BaZn₃P₃ (Pm3̄n)
functional: LDA
density of electronic states g(E) within roughly 0.4 eV on either side of the Fermi level: 0.180 states/eV per atom

Ru₂Si (Pnma)
functional: r²SCAN+D3(BJ)
density of electronic states g(E) within roughly 0.4 eV on either side of the Fermi level: 0.727 states/eV per atom

Ti4C2SbP (P-6m2), Pb substituting for Sb, 1 in 4
functional: PBEsol
density of electronic states g(E) within roughly 0.4 eV on either side of the Fermi level: 0.457 states/eV per atom

TiPt₂Ga (Pmmn), neutral Ti-on-Pt antisite (Ti_Pt), 32 atoms per supercell
functional: PBEsol
density of electronic states g(E) within roughly 0.4 eV on either side of the Fermi level: 0.622 states/eV per atom